DFT results

## Cs2MnF2I4 (space group No. 139)
PBEsol+DMFT results
largest lasting moment of a d shell in the paramagnet: 3.416 μB
largest instantaneous moment of a d shell: 3.588 μB

## CaIrO3-type Fe2O3, +1.2% equibiaxial strain in (010)
PBEsol+DMFT results
largest lasting moment of a d shell in the paramagnet: 4.750 μB
largest instantaneous moment of a d shell: 4.773 μB

## CrS (space group P63/mmc), +1.2% biaxial strain in the (0001) plane
PBEsol+DMFT results
largest lasting moment of a d shell in the paramagnet: 2.947 μB
largest instantaneous moment of a d shell: 3.289 μB

## Hf2CrMn (space group Fm-3m), -3% uniaxial strain along [111], other dimensions held
PBEsol+DMFT results
largest lasting moment of a d shell in the paramagnet: 1.687 μB
largest instantaneous moment of a d shell: 2.476 μB
mass enhancement of the quasiparticles: 2.436

## Nb2Fe3Co (space group No. 194), pressurized to 4 GPa
PBEsol+DMFT results
largest lasting moment of a d shell in the paramagnet: 0.566 μB
largest instantaneous moment of a d shell: 1.875 μB
mass enhancement of the quasiparticles: 1.578

## HfTi2Mo2N5 (space group No. 160)
PBEsol+DMFT results
largest lasting moment of a d shell in the paramagnet: 0.174 μB
largest instantaneous moment of a d shell: 1.680 μB
mass enhancement of the quasiparticles: 1.171

## Mn2InN (space group No. 194)
PBEsol+DMFT results
remark: not the ground state
largest lasting moment of a d shell in the paramagnet: 1.770 μB
largest instantaneous moment of a d shell: 2.602 μB
mass enhancement of the quasiparticles: 4.097

## tetragonal SrCuO2, -3.6% equibiaxial strain in (100)
PBEsol+DMFT results
largest lasting moment of a d shell in the paramagnet: 0.170 μB
largest instantaneous moment of a d shell: 0.757 μB
mass enhancement of the quasiparticles: 1.657

## C15 HfFe2 (space group No. 227)
PBEsol+DMFT results
largest lasting moment of a d shell in the paramagnet: 0.963 μB
largest instantaneous moment of a d shell: 2.033 μB
mass enhancement of the quasiparticles: 2.216

## Al7Ni5 (space group Pmm2)
PBEsol+DMFT results
largest lasting moment of a d shell in the paramagnet: 0.053 μB
largest instantaneous moment of a d shell: 0.972 μB
mass enhancement of the quasiparticles: 1.167

## RuNi2Pt2Pd (space group I-4m2)
PBEsol+DMFT results
largest lasting moment of a d shell in the paramagnet: 0.301 μB
largest instantaneous moment of a d shell: 1.597 μB
mass enhancement of the quasiparticles: 1.502

## VFeIrNi (space group No. 47), -1% equibiaxial strain in (001)
PBEsol+DMFT results
largest lasting moment of a d shell in the paramagnet: 0.856 μB
largest instantaneous moment of a d shell: 1.977 μB
mass enhancement of the quasiparticles: 1.841

## BaSrNiSbO6 (space group F-43m), +1% biaxial strain in the (001) plane
PBEsol+DMFT results
largest lasting moment of a d shell in the paramagnet: 0.670 μB
largest instantaneous moment of a d shell: 1.390 μB
mass enhancement of the quasiparticles: 2.434

## Ti5Fe (space group No. 65)
PBEsol+DMFT results
largest lasting moment of a d shell in the paramagnet: 0.189 μB
largest instantaneous moment of a d shell: 1.695 μB
mass enhancement of the quasiparticles: 1.230

## Mo2SnC (space group R3m)
PBEsol+DMFT results
largest lasting moment of a d shell in the paramagnet: 0.130 μB
largest instantaneous moment of a d shell: 1.755 μB
mass enhancement of the quasiparticles: 1.111

## Zr3VC3N (space group No. 160)
PBEsol+DMFT results
largest lasting moment of a d shell in the paramagnet: 0.161 μB
largest instantaneous moment of a d shell: 1.762 μB
mass enhancement of the quasiparticles: 1.166

## Ni2B (space group No. 140)
PBEsol+DMFT results
largest lasting moment of a d shell in the paramagnet: 0.070 μB
largest instantaneous moment of a d shell: 1.040 μB
mass enhancement of the quasiparticles: 1.359

## Fe5GaCd2 (space group No. 123)
PBEsol+DMFT results
largest lasting moment of a d shell in the paramagnet: 2.604 μB
largest instantaneous moment of a d shell: 2.777 μB

## IrNi (space group No. 221)
PBEsol+DMFT results
largest lasting moment of a d shell in the paramagnet: 0.108 μB
largest instantaneous moment of a d shell: 1.069 μB
mass enhancement of the quasiparticles: 1.206

## NbC (space group No. 187), -1.6% axial strain in the [0001] direction
PBEsol+DMFT results
largest lasting moment of a d shell in the paramagnet: 0.120 μB
largest instantaneous moment of a d shell: 1.657 μB
mass enhancement of the quasiparticles: 1.077

## Ta3Pd (space group No. 223)
PBEsol+DMFT results
largest lasting moment of a d shell in the paramagnet: 0.024 μB
largest instantaneous moment of a d shell: 0.894 μB
mass enhancement of the quasiparticles: 1.007

## Pd2Pt2Al (space group I4/mmm), +1% uniaxial strain along [100]
PBEsol+DMFT results
largest lasting moment of a d shell in the paramagnet: 0.018 μB
largest instantaneous moment of a d shell: 0.693 μB
mass enhancement of the quasiparticles: 1.006

## delafossite RhPdO2, -0.8% axial strain in the [0001] direction
PBEsol+DMFT results
largest lasting moment of a d shell in the paramagnet: 0.084 μB
largest instantaneous moment of a d shell: 1.034 μB
mass enhancement of the quasiparticles: 1.274

## RuCu8 (space group No. 139)
PBEsol+DMFT results
largest lasting moment of a d shell in the paramagnet: 0.428 μB
largest instantaneous moment of a d shell: 1.493 μB
mass enhancement of the quasiparticles: 1.219